{"compound": "LuRbO₂", "space_group": "R-3m", "method": "hybrid DFT (HSE06)", "E_form [eV atom⁻¹]": -2.74}
{"compound": "LuKCs₂Cl₆", "space_group": "Fm-3m", "method": "r2SCAN+rVV10", "E_form [eV atom⁻¹]": -2.52}